Relaxed structures from a DFT study of an In dangling bond (backed by two As and one O) near the interface of Al2O3 on In-terminated InAs(001)

They can include metastable forms and reference structures, such as a clean host or a free molecule. Learned potentials proposed many of the starting structures, and made any amorphous part.

A reaction's end (Al62As40H2In48O104, charge +1, net moment 1 μB), relaxed in r2SCAN:
256
Lattice="12.2171 0 0 0 12.2171 0 -0.1269 -0.2775 28.9809" pbc="T T T"
In 3.387 5.432 0.081
O 10.384 10.276 0.162
In 6.438 8.767 0.326
In 2.753 12.138 0.35
In 9.191 12.131 0.528
In 6.08 2.714 0.553
In 11.999 8.998 0.782
H 8.109 5.036 1.073
As 1.507 4.172 1.47
As 4.598 7.343 1.572
As 10.444 7.158 1.796
As 4.385 1.29 1.893
As 10.827 1.396 1.893
As 1.541 10.495 1.95
As 7.52 10.601 1.874
As 7.425 4.219 2.222
In 0.018 5.808 3.133
In 9.107 8.947 3.246
In 3.136 8.868 3.269
In 2.935 2.933 3.353
In 5.973 6.021 3.438
In 5.995 12.027 3.43
In 9.277 2.867 3.472
In 0.033 12.042 3.477
As 1.517 7.356 4.739
As 10.634 10.452 4.838
As 7.616 1.326 4.875
As 4.479 4.415 4.905
As 10.783 4.431 4.906
As 7.587 7.511 4.883
As 4.528 10.432 4.902
As 1.518 1.389 4.956
In 9.132 5.94 6.349
In -0.016 8.906 6.312
In 6.072 2.874 6.385
In 2.969 5.931 6.444
In 3.028 12.011 6.416
In 9.107 11.978 6.403
In 12.183 2.867 6.488
In 6.09 8.983 6.464
As 4.56 1.334 7.927
As 10.603 1.329 7.928
As 7.598 4.421 7.888
As 4.551 7.443 7.945
As 10.652 7.436 7.905
As 1.46 10.479 7.872
As 1.468 4.407 7.996
As 7.586 10.519 7.995
In 9.088 2.891 9.446
In 3.049 9.035 9.414
In 12.145 12.004 9.411
In 3.016 2.853 9.459
In 6.074 5.902 9.477
In 12.108 5.898 9.5
In 9.124 8.95 9.46
In 6.068 12.071 9.525
As 1.514 7.468 10.856
As 1.427 1.341 10.953
As 7.581 1.425 11.036
As 4.537 4.359 10.993
As 7.597 7.433 11.006
As 10.649 10.496 10.961
As 4.494 10.57 11.024
As 10.585 4.358 11.061
In 2.964 5.937 12.412
In 0.067 8.997 12.397
In 2.944 -0.093 12.548
In 6.017 8.96 12.491
In 9.131 12.053 12.465
In 12.121 2.79 12.561
In 6.028 2.896 12.623
In 9.133 5.969 12.605
As 4.375 7.492 13.948
As 10.86 7.476 13.92
As 7.516 10.596 13.914
As 1.422 4.435 13.982
As 1.388 10.595 14.04
As 10.692 1.183 14.17
As 4.434 1.39 14.165
As 7.487 4.514 14.164
In 9.261 9.15 15.183
In 8.794 2.553 15.296
In 3.177 3.28 15.509
In 0.023 5.954 15.595
In 5.778 5.975 15.62
In 2.908 9.141 15.566
In 5.879 11.879 15.59
H 8.339 7.673 15.687
O 7.214 1.315 15.911
In 12.024 11.729 15.866
O 4.691 10.122 16.18
O 11.059 9.897 16.299
O 4.021 5.005 16.472
O 6.41 7.571 16.835
O 11.035 5.141 16.959
O 1.424 6.784 17.02
O 3.793 7.702 17.243
Al 5.184 8.752 17.198
O 8.328 9.802 17.235
O 1.387 0.085 17.273
O 2.318 2.711 17.333
O 8.927 2.645 17.356
Al 3.061 6.094 17.53
Al 7.969 8.049 17.561
O 1.802 9.656 17.562
Al 7.212 1.383 17.679
O 11.434 1.547 17.703
O 8.189 5.343 17.717
O 9.773 7.74 17.666
O 5.874 0.174 17.78
Al 9.825 5.969 17.815
Al 0.921 1.673 17.904
Al 10.769 9.201 17.891
Al 1.352 8.109 18.212
O 8.568 0.445 18.403
Al 8.189 3.789 18.48
Al 8.691 10.942 18.503
Al 1.921 11.145 18.493
Al 9.934 1.71 18.646
O 6.658 2.837 18.622
O 5.773 9.63 18.564
O 10.451 10.708 18.78
O 2.582 4.997 18.949
Al 5.186 11.247 18.855
Al 2.834 3.247 18.968
O 12.012 8.518 18.996
O 7.496 7.721 19.276
O 3.491 11.26 19.291
O 5.494 5.216 19.359
O 2.351 7.479 19.496
O 1.521 2.161 19.552
O 9.91 5.883 19.57
O 9.121 3.009 19.783
Al 5.727 3.603 19.947
Al 6.328 6.568 19.939
O 8.12 10.17 19.927
O 0.77 11.588 19.869
O 4.13 2.774 20.095
Al 6.617 9.189 20.169
Al 11.172 11.535 20.158
O 10.577 0.957 20.267
O 11.454 3.428 20.356
O 0.177 6.243 20.41
Al 11.099 5.077 20.541
Al 1.928 5.818 20.457
O 5.249 7.924 20.452
O 5.726 11.001 20.595
Al 11.67 7.911 20.674
Al 3.532 8.014 20.681
Al 0.72 2.843 20.956
Al 9.07 6.604 20.986
O 9.912 8.149 21.08
Al 9.998 2.418 21.291
O 7.428 6.102 21.272
Al 4.065 10.994 21.315
Al 1.449 0.039 21.414
O 1.668 4.242 21.443
O 3.018 9.539 21.407
O 6.523 3.66 21.506
Al 8.904 9.77 21.466
O 10.568 10.576 21.546
O 3.173 0.331 21.592
O 3.113 6.567 21.614
Al 4.095 1.908 21.734
O 5.749 1.255 21.774
O 7.363 8.808 21.93
O 10.087 5.422 21.961
O 0.747 1.49 22.073
O 0.377 8.301 22.078
O 8.677 1.688 22.255
O 8.162 11.202 22.323
Al 6.476 11.875 22.255
O 0.786 11.003 22.401
Al 7.016 2.374 22.693
Al 6.968 5.121 22.686
Al 1.692 9.449 22.714
O 10.974 3.026 22.834
O 5.04 11.027 22.889
O 3.426 3.029 22.974
O 5.228 5.231 23.106
Al 4.002 6.511 23.119
Al 11.408 10.842 23.116
Al 1.746 4.332 23.284
Al 8.9 0.256 23.365
O 0.364 5.491 23.396
Al 6.65 8.164 23.427
O 10.803 0.302 23.467
O 7.976 3.908 23.5
Al 10.827 4.903 23.538
O 4.916 7.92 23.521
Al 12.009 1.721 23.613
O 7.094 0.611 23.775
Al 0.214 7.319 23.795
O 7.364 6.571 23.919
O 1.901 8.114 23.916
O 2.612 10.444 23.942
Al 4.582 3.86 24.027
O 2.886 5.492 24.13
O 5.872 2.692 24.196
O 10.683 6.689 24.221
O 11.588 9.511 24.227
O 0.955 3.08 24.32
Al 4.079 11.249 24.299
O 8.975 11.46 24.908
O 6.811 9.142 24.958
O 4.344 0.567 25.074
O 10.133 4.103 25.126
Al 8.383 3.605 25.154
Al 2.634 9.125 25.24
O 0.626 0.784 25.261
Al 6.33 1.26 25.288
O 4.317 10.057 25.636
Al 7.591 10.571 25.598
O 4.429 4.536 25.721
Al 7.338 6.255 25.682
Al 3.321 5.931 25.838
O 0.322 7.507 25.765
O 8.067 1.999 25.852
Al 1.196 2.354 25.903
Al 10.548 6.879 25.95
O 3.556 7.697 25.959
Al 5.265 8.427 26.033
Al 11.939 9.288 25.952
O 7.16 4.505 26.128
O 6.444 11.776 26.187
O 1.421 10.022 26.278
O 8.917 6.399 26.422
O 6.003 6.932 26.502
O 11.389 10.937 26.5
Al 9.807 11.554 26.459
Al 0.733 11.706 26.49
Al 3.964 1.307 26.628
O 5.535 2.128 26.796
O 2.658 2.36 26.765
Al 5.622 3.916 26.814
Al 10.842 4.029 26.753
O 10.537 8.452 26.816
O -0.067 2.904 27.032
Al 5.099 10.955 26.982
O 11.405 5.666 27.09
O 8.572 10.374 27.082
O 2.226 5.599 27.174
Al 0.739 6.596 27.267
Al 8.667 1.973 27.549
O 9.8 0.622 27.618
O 5.565 9.409 27.615
O 3.976 -0.147 27.7
O 9.513 3.511 27.752
Al 9.344 9.072 27.963
O 1.06 0.29 28.065
O 5.088 4.165 28.481
In 8.886 5.881 28.532
O 0.886 7.619 28.601
O 8.185 7.939 28.613
O 7.62 1.428 28.832
In 0.052 1.993 28.936

A reaction's end (Al62As40H2In48O104, charge +1, net moment 1 μB), relaxed in HSE06:
256
Lattice="12.2171 0 0 0 12.2171 0 -0.1269 -0.2775 28.9809" pbc="T T T"
In 3.296 5.467 0.016
O 10.152 10.003 0.001
In 2.691 0.172 0.311
In 6.319 8.759 0.484
In 11.942 9.015 0.501
In 6.154 3.016 0.61
In 8.946 6.142 0.562
In 9.265 11.808 0.633
As 1.405 4.197 1.451
As 4.462 7.332 1.646
As 1.459 10.575 1.778
As 10.745 1.335 1.896
As 4.408 1.488 1.856
As 7.426 10.595 1.994
As 7.55 4.585 2.133
As 10.633 7.411 2.09
In 0.086 5.796 3.233
In 3.01 8.968 3.2
In 2.871 3.008 3.329
In 9.161 2.925 3.357
In 9.058 9.038 3.419
In 0.03 12.059 3.438
In 5.909 12.155 3.421
In 5.91 6.053 3.487
As 1.508 7.439 4.79
As 1.489 1.422 4.934
As 7.566 1.409 4.867
As 10.717 4.414 4.875
As 4.414 4.453 4.934
As 4.456 10.498 4.858
As 10.633 10.555 4.911
As 7.52 7.543 4.95
In 9.112 5.955 6.345
In 6.025 2.929 6.397
In 12.167 8.952 6.352
In 2.993 12.061 6.41
In 9.077 12.083 6.414
In 12.145 2.892 6.462
In 2.956 6.005 6.475
In 6.022 9.071 6.458
As 4.526 1.371 7.931
As 7.574 4.455 7.9
As 10.619 7.458 7.911
As 1.443 10.528 7.889
As 10.586 1.391 7.958
As 1.437 4.436 7.973
As 4.536 7.506 7.971
As 7.554 10.586 7.979
In 9.089 8.994 9.448
In 3.023 9.086 9.443
In 12.131 12.049 9.43
In 2.984 2.893 9.463
In 9.061 2.939 9.475
In 6.062 5.949 9.491
In 12.079 5.913 9.499
In 6.043 12.117 9.534
As 1.499 7.472 10.838
As 10.62 10.536 10.948
As 1.418 1.376 10.971
As 7.556 1.46 11.044
As 4.537 4.375 10.984
As 7.591 7.47 11.011
As 4.485 10.612 11.034
As 10.572 4.388 11.08
In 2.963 5.952 12.402
In 0.032 9.002 12.362
In 6.03 9.014 12.507
In 9.113 12.093 12.48
In 2.963 -0.038 12.577
In 12.103 2.808 12.591
In 9.101 5.987 12.633
In 6.013 2.919 12.659
As 4.387 7.511 13.904
As 10.841 7.499 13.897
As 7.497 10.663 13.935
As 1.446 4.434 13.968
As 1.419 10.561 13.975
As 10.653 1.218 14.189
As 4.453 1.408 14.221
As 7.462 4.534 14.201
In 9.206 9.155 15.174
In 8.765 2.581 15.385
In 0.015 5.95 15.539
In 3.174 3.301 15.558
In 5.717 6.015 15.642
H 8.255 7.696 15.603
In 2.939 9.142 15.551
In 12.012 11.659 15.734
In 5.881 11.888 15.725
O 7.196 1.325 16.007
O 4.75 10.087 16.107
O 10.99 9.902 16.264
O 4.003 5.03 16.512
O 10.901 5.129 16.753
O 6.409 7.556 16.899
O 1.395 6.727 16.981
O 3.793 7.71 17.117
O 1.17 0.067 17.226
Al 5.185 8.768 17.206
O 8.332 9.791 17.277
O 2.378 2.609 17.353
O 8.921 2.655 17.422
O 1.739 9.624 17.477
Al 3.033 6.122 17.602
O 9.74 7.711 17.594
Al 7.958 8.059 17.611
Al 7.256 1.353 17.779
O 11.45 1.776 17.788
O 8.16 5.321 17.811
Al 9.8 5.937 17.753
O 6.002 0.072 17.928
Al 0.915 1.677 17.943
Al 10.716 9.192 17.855
Al 1.317 8.074 18.136
O 8.653 0.453 18.443
Al 1.848 11.142 18.389
Al 8.669 10.949 18.54
Al 8.205 3.771 18.575
O 5.719 9.626 18.599
Al 9.977 1.747 18.715
O 6.715 2.783 18.739
O 10.428 10.663 18.806
O 11.986 8.456 18.913
O 3.423 11.464 18.904
Al 2.922 3.136 18.977
O 2.606 4.875 18.955
Al 5.097 11.232 18.991
O 2.441 7.353 19.288
O 7.556 7.699 19.324
O 5.532 5.125 19.439
O 10.018 5.885 19.496
O 1.579 2.132 19.601
O 9.197 3.031 19.858
Al 6.372 6.507 19.924
O 0.778 11.534 19.876
O 8.03 10.219 19.958
O 4.222 2.645 20.091
Al 5.793 3.539 20.058
Al 6.561 9.163 20.202
Al 11.186 11.514 20.159
O 10.61 0.938 20.305
O 0.231 6.189 20.336
O 5.26 7.828 20.346
Al 1.936 5.692 20.427
O 11.534 3.4 20.471
Al 11.134 5.048 20.549
Al 3.555 7.915 20.548
Al 11.629 7.827 20.571
O 5.534 10.788 20.758
Al 9.067 6.618 20.851
Al 0.811 2.798 21.046
O 9.887 8.166 20.959
O 2.968 9.422 21.233
O 7.465 6.081 21.264
Al 1.532 -0.055 21.411
Al 10.086 2.395 21.364
Al 8.917 9.739 21.435
O 3.089 6.511 21.496
O 10.596 10.541 21.527
O 3.287 0.093 21.612
Al 4.222 1.65 21.646
O 6.691 3.588 21.584
O 1.7 4.231 21.574
O 5.92 1.092 21.659
O 10.12 5.538 21.885
O 7.347 8.813 21.936
Al 4.076 10.66 21.921
O 0.294 8.285 21.965
O 0.824 1.4 22.104
Al 6.591 11.747 22.245
O 8.763 1.68 22.349
O 8.265 11.173 22.347
Al 1.653 9.342 22.51
O 0.838 10.938 22.455
Al 7.069 2.18 22.611
Al 7.083 5.152 22.731
O 3.831 2.707 22.938
O 10.987 2.973 22.916
O 5.276 5.174 22.998
Al 4.029 6.411 22.962
O 4.824 7.92 23.147
Al 11.417 10.771 23.096
O 5.352 10.94 23.163
Al 8.974 0.205 23.444
Al 1.494 4.583 23.357
O 0.127 5.622 23.42
Al 6.531 8.16 23.384
O 10.846 0.218 23.504
O 8.465 4.352 23.526
Al 12.064 1.699 23.645
Al 10.44 4.981 23.596
O 3.01 10.404 23.595
O 7.151 0.589 23.789
Al 0.017 7.442 23.801
O 1.784 8.238 23.84
Al 4.791 3.739 23.916
O 2.841 5.575 24.039
O 7.225 6.629 23.979
O 6.344 2.863 24.186
O 11.495 9.382 24.174
O 1.069 3.14 24.27
O 10.476 6.746 24.299
Al 4.263 11.313 24.444
O 8.93 11.349 24.949
O 6.569 9.092 24.964
O 4.492 0.684 25.058
Al 8.338 3.638 25.127
Al 2.666 9.183 25.064
O 0.618 0.906 25.239
Al 6.492 1.292 25.333
O 10.075 4.151 25.334
O 4.501 4.526 25.548
Al 7.491 10.473 25.536
Al 3.412 5.961 25.72
O 0.381 7.535 25.692
Al 7.322 6.41 25.768
O 3.573 7.76 25.763
O 4.21 10.16 25.78
O 8.176 2.02 25.902
Al 1.313 2.46 25.87
Al 11.987 9.281 25.895
Al 10.459 6.903 26.027
O 1.435 10.161 26.005
O 7.258 4.633 26.164
Al 5.206 8.445 26.164
O 6.454 11.74 26.223
O 11.384 10.927 26.426
Al 0.679 11.787 26.413
O 5.843 6.877 26.542
O 8.756 7.103 26.498
Al 9.702 11.186 26.544
Al 4.104 1.389 26.627
O 5.641 2.249 26.707
O 2.761 2.366 26.734
Al 5.667 4.045 26.766
Al 10.915 4.037 26.857
O 10.74 8.439 26.934
O 8.439 9.964 26.924
O 0.197 3.138 27.024
O 2.311 5.673 27.072
O 11.414 5.717 27.059
Al 5.114 10.984 27.105
Al 0.764 6.611 27.167
Al 8.722 1.801 27.609
O 9.478 0.21 27.716
O 5.51 9.405 27.719
O 4.052 -0.028 27.751
Al 9.111 8.567 27.753
O 10.082 2.888 27.921
O 0.959 0.357 28.001
H 9.141 5.024 28.103
O 5.018 4.265 28.398
O 0.957 7.574 28.558
In 11.95 2.053 28.797
O 7.551 1.659 28.854
O 8.027 7.739 28.937

A reaction's end (Al62As40H2In48O104, charge +1, net moment 1 μB), relaxed in HSE06:
256
Lattice="12.2171 0 0 0 12.2171 0 -0.1269 -0.2775 28.9809" pbc="T T T"
In 3.409 5.457 0.088
O 10.381 10.273 0.15
In 6.442 8.809 0.324
In 2.76 12.143 0.349
In 9.224 12.134 0.539
In 6.089 2.748 0.588
In 11.996 9.009 0.783
H 8.158 5.027 1.135
As 1.538 4.196 1.495
As 4.62 7.364 1.585
As 10.448 7.184 1.819
As 4.391 1.3 1.897
As 10.85 1.417 1.887
As 1.544 10.503 1.949
As 7.543 10.617 1.883
As 7.437 4.236 2.258
In 0.018 5.825 3.15
In 3.138 8.879 3.273
In 9.116 8.963 3.272
In 2.953 2.935 3.369
In 6.002 12.036 3.428
In 9.285 2.858 3.485
In 5.983 6.043 3.456
In 0.043 12.055 3.475
As 1.525 7.368 4.748
As 10.648 10.472 4.849
As 7.62 1.327 4.886
As 4.492 4.426 4.913
As 10.786 4.433 4.91
As 7.596 7.525 4.902
As 4.536 10.442 4.901
As 1.525 1.395 4.961
In -0.008 8.918 6.319
In 6.08 2.882 6.393
In 2.977 5.938 6.447
In 9.141 5.944 6.358
In 3.036 12.018 6.417
In 9.116 11.987 6.414
In -0.026 2.873 6.489
In 6.092 8.996 6.471
As 4.565 1.342 7.929
As 10.612 1.34 7.936
As 7.607 4.426 7.896
As 10.661 7.443 7.907
As 4.555 7.452 7.948
As 1.47 10.488 7.877
As 1.476 4.411 7.995
As 7.593 10.526 7.999
In 3.053 9.041 9.418
In 12.154 12.013 9.414
In 3.02 2.859 9.461
In 9.095 2.896 9.453
In 6.079 5.91 9.477
In 12.114 5.9 9.496
In 9.131 8.955 9.459
In 6.075 12.08 9.523
As 1.52 7.466 10.852
As 1.432 1.35 10.957
As 7.587 1.427 11.039
As 4.541 4.366 10.991
As 7.604 7.437 11.002
As 10.655 10.502 10.957
As 4.502 10.577 11.02
As 10.594 4.364 11.062
In 2.966 5.937 12.41
In 0.061 8.985 12.383
In 2.958 -0.081 12.542
In 6.03 8.97 12.48
In 9.139 12.056 12.466
In 12.123 2.795 12.567
In 6.031 2.902 12.617
In 9.133 5.968 12.603
As 4.383 7.503 13.929
As 10.854 7.482 13.916
As 7.522 10.6 13.913
As 1.423 4.443 13.983
As 1.411 10.572 14.013
As 10.695 1.183 14.174
As 4.438 1.402 14.165
As 7.49 4.511 14.162
In 9.256 9.149 15.186
In 8.787 2.543 15.304
In 3.168 3.283 15.515
In 0.018 5.963 15.593
In 5.768 5.987 15.597
In 2.932 9.144 15.556
In 5.882 11.886 15.588
H 8.346 7.674 15.685
In 12.05 11.689 15.817
O 7.211 1.311 15.916
O 4.706 10.118 16.169
O 11.046 9.902 16.301
O 4.017 5.015 16.454
O 6.415 7.567 16.822
O 11.029 5.167 16.948
O 1.422 6.787 17.014
O 3.791 7.706 17.217
Al 5.19 8.747 17.188
O 8.33 9.799 17.242
O 1.345 0.081 17.267
O 2.323 2.699 17.336
O 8.908 2.635 17.358
Al 3.056 6.1 17.518
Al 7.965 8.051 17.569
O 1.8 9.658 17.555
Al 7.218 1.377 17.683
O 11.428 1.604 17.72
O 8.199 5.333 17.738
O 9.764 7.739 17.674
O 5.883 0.159 17.774
Al 9.825 5.969 17.829
Al 0.908 1.678 17.906
Al 10.759 9.2 17.892
Al 1.354 8.111 18.207
O 8.573 0.44 18.404
Al 8.184 3.779 18.488
Al 8.688 10.939 18.508
Al 1.906 11.148 18.485
O 6.657 2.825 18.634
O 5.756 9.621 18.565
Al 9.932 1.714 18.653
O 10.443 10.699 18.791
Al 5.177 11.241 18.848
O 2.585 4.997 18.939
Al 2.829 3.247 18.97
O 12.011 8.513 18.989
O 7.483 7.721 19.275
O 3.48 11.269 19.272
O 5.511 5.207 19.37
O 2.36 7.476 19.484
O 1.517 2.166 19.55
O 9.923 5.89 19.584
O 9.124 3.005 19.783
Al 6.333 6.562 19.949
O 8.105 10.169 19.927
O 0.761 11.592 19.865
Al 5.73 3.596 19.956
O 4.127 2.778 20.096
Al 6.607 9.182 20.167
Al 11.163 11.534 20.162
O 10.573 0.955 20.27
O 11.448 3.43 20.368
Al 1.93 5.816 20.449
O 0.182 6.243 20.409
O 5.246 7.915 20.455
Al 11.106 5.079 20.556
O 5.709 11 20.587
Al 11.665 7.907 20.669
Al 3.531 8.012 20.679
Al 0.714 2.842 20.956
Al 9.077 6.603 20.999
O 9.909 8.151 21.081
Al 9.997 2.415 21.293
O 7.436 6.1 21.28
Al 4.055 10.997 21.309
Al 1.442 0.038 21.406
O 1.664 4.242 21.438
O 3.012 9.539 21.398
O 6.524 3.658 21.514
Al 8.891 9.772 21.463
O 10.552 10.581 21.549
O 3.165 0.335 21.582
O 3.109 6.567 21.608
Al 4.089 1.911 21.733
O 5.741 1.26 21.771
O 7.358 8.806 21.929
O 10.095 5.426 21.972
O 0.742 1.488 22.069
O 0.366 8.298 22.076
Al 6.465 11.883 22.249
O 8.674 1.69 22.256
O 8.144 11.206 22.317
O 0.777 11.001 22.389
Al 7.012 2.373 22.702
Al 6.965 5.115 22.69
Al 1.68 9.446 22.707
O 10.971 3.023 22.837
O 5.028 11.036 22.879
O 3.42 3.034 22.97
O 5.226 5.228 23.104
Al 4 6.503 23.112
Al 11.401 10.844 23.112
Al 1.746 4.324 23.28
Al 8.892 0.254 23.356
O 0.367 5.483 23.401
Al 6.643 8.154 23.421
O 10.796 0.301 23.464
O 7.965 3.903 23.513
Al 10.833 4.899 23.544
O 4.912 7.909 23.511
Al 12.002 1.718 23.608
O 7.088 0.619 23.768
Al 0.213 7.313 23.795
O 7.359 6.567 23.92
O 1.889 8.115 23.91
O 2.604 10.439 23.932
Al 4.576 3.862 24.026
O 2.888 5.487 24.128
O 5.857 2.688 24.192
O 10.693 6.684 24.226
O 11.581 9.521 24.226
O 0.952 3.07 24.317
Al 4.07 11.242 24.291
O 6.793 9.141 24.944
O 8.963 11.458 24.898
O 4.334 0.551 25.075
O 10.13 4.105 25.126
Al 8.378 3.607 25.168
Al 2.617 9.127 25.233
O 0.602 0.786 25.271
Al 6.323 1.262 25.284
O 4.304 10.054 25.627
Al 7.579 10.565 25.581
O 4.421 4.536 25.721
Al 7.331 6.255 25.681
Al 3.324 5.937 25.835
O 0.325 7.514 25.765
O 8.052 2.001 25.853
Al 1.184 2.348 25.901
O 3.548 7.703 25.944
Al 11.932 9.291 25.945
Al 10.548 6.874 25.951
Al 5.257 8.429 26.017
O 7.151 4.508 26.134
O 6.438 11.771 26.175
O 1.408 10.033 26.271
O 8.911 6.403 26.424
O 5.991 6.935 26.484
O 11.375 10.937 26.506
Al 9.786 11.536 26.453
Al 0.715 11.711 26.502
Al 3.959 1.297 26.622
O 5.521 2.123 26.782
O 2.647 2.339 26.757
Al 5.614 3.905 26.809
Al 10.839 4.027 26.752
O 10.538 8.446 26.814
O -0.061 2.913 27.044
Al 5.091 10.955 26.964
O 11.411 5.663 27.082
O 8.562 10.343 27.052
O 2.243 5.627 27.19
Al 0.739 6.606 27.268
O 9.744 0.589 27.623
Al 8.647 1.969 27.55
O 5.554 9.412 27.606
O 3.974 -0.154 27.701
O 9.508 3.495 27.731
Al 9.341 9.067 27.955
O 1.059 0.296 28.078
O 5.085 4.157 28.479
In 8.891 5.904 28.537
O 0.863 7.625 28.603
O 8.178 7.947 28.622
O 7.606 1.47 28.851
In 0.106 2.031 28.951
